DFT results

compound  system  theory  remark  result
amorphous-phase InGaZnO4  Zn atom (bonded to 4 O; 2.47 Å from the defect) at interstitial H (charge -1; as H on metal; nearest metals Zn at 1.6 Å, In at 1.9 Å, Zn at 2.5 Å, Ga at 3.5 Å and Ga at 3.5 Å)  HSE06 on r2SCAN geometries  such values missed their lab check; a learned potential made the glass; usually not the lowest form at this charge  electric quadrupole interaction constant C_Q(⁶⁷Zn) 22.1 MHz
amorphous InZnO_x (In/Zn = 1/3)  Zn atom (bonded to 4 O; 3.04 Å from the defect) at an O vacancy holding one H (charge -1; as H on metal; the missing O was bonded to 2 In and 2 Zn; nearest metals Zn at 2.1 Å, In at 2.2 Å, In at 2.3 Å, Zn at 2.8 Å and Zn at 3.0 Å)  r2SCAN meta-GGA  not checked against measurements; a learned potential made the glass; it may ionize in a larger cell; metals trap two of the electrons, and in HSE06 such forms are almost never as stable as charge +1; without the cell's charged background, about 0.2 eV higher per unit of positive charge; with the core hole its sign may differ  initial-state zinc 1s core-electron binding energy minus its mean value in the film without defects 0.14 eV; defect-induced initial-state shift in the Zn 1s binding energy of the same atom -0.02 eV
m-HfO2  Sn–Si defect pair (SnHf–SiHf), in its lowest form at each charge  DD-r2SCAN  not checked against measurements  relaxation volume for q = +1, EF at the VBM 2.7 Å3; defect relaxation volume in charge state +1 at EF = E_CBM 4.0 Å3
amorphous Ga-Zn oxide (Ga:Zn = 1:1)  nearest metal to an H on metal at interstitial H (charge -1)  LAK on r2SCAN geometries  such values missed their lab check; a learned potential made the glass; some sites aren't minima in HSE06; some sites include a lasting rearrangement of the glass; most sites probably have a lower form  average magnitude of C_Q(⁶⁷Zn) over 25 such Zn sites 23.4 MHz; unsigned ⁶⁷Zn QCC (C_Q), min. over 25 Zn sites 13.1 MHz; upper end of the range of ⁶⁷Zn C_Q magnitudes across 25 sites occupied by zinc 35.7 MHz; 1σ spread in the magnitude of C_Q(⁶⁷Zn) across 25 Zn sites 6.0 MHz; mean abs(C_Q) of ⁶⁷Zn over 17 sites coordinated by 3 O and 1 H 24.1 MHz; mean abs(C_Q) of ⁶⁷Zn over 8 sites coordinated by 4 O and 1 H 21.8 MHz
Ge(100)-(2×1):Cl with one Cl on each dimer atom  etch step Br(g) → Br (on the site's own Ge), with none of the surface's bonds parted (the first reaction of Br• near the Ge-Ge dimer bond of (*Ge)2(*GeCl)GeCl), 1.28 nm² cell  r2SCAN+rVV10  its electronic state is in doubt; without the halogen atom's spin-orbit coupling  zero-point vibrational energy correction to the reaction energy, separated reactants to product 0.01 eV
α-cristobalite SiO2(101) with 4.9 single silanols per nm²  band of the C-C stretch of CH bonded to two C and Ru (the lower in wavenumber of 2 such; one mode per cell) at the reacting site before the step O-Ru(C5H5)* + H2O → O-Ru(OH)* + CpH (earlier: RuCp2 binds at O-H and loses Cp as CpH), 1.6 nm² cell  r2SCAN+rVV10  such values missed their lab check in r2SCAN+rVV10  harmonic vibrational wavenumber ν̃ 1119 1/cm; harmonic frequency ω of the deuterated analog (D for H) 1061 1/cm
SiH3N(CH3)2* → N(CH3)2* + SiH3* on tetragonal WSi2(112) (Si-terminated) with 18.5 W/nm² preadsorbed  1.24 nm² cell  r2SCAN+rVV10//rev-vdW-DF2  the same calculation in rev-vdW-DF2 missed its lab check on clean surfaces' barriers; the barrier may be too high, as the path starts above the reactants' lowest state; the layer is metastable; further bonds break past the saddle  transition-state energy referenced to the vapour-phase reactant -3.37 eV
amorphous GaZnO_x (Ga/Zn = 2/1)  Ga atom (bonded to 4 O; 2.62 Å from the defect) at interstitial H (charge +1; as a hydroxyl; nearest metals Ga at 2.4 Å, Ga at 2.5 Å, Zn at 2.5 Å, Ga at 2.6 Å and Ga at 3.4 Å)  r2SCAN meta-GGA  not checked against measurements; a learned potential made the glass; includes a lasting rearrangement of the glass; without the cell's charged background, about 0.2 eV higher per unit of positive charge; with the core hole its sign may differ  initial-state gallium 1s core-electron binding energy minus its mean value in the film without defects -0.02 eV; defect-induced initial-state shift in the Ga 1s binding energy of the same atom 0.08 eV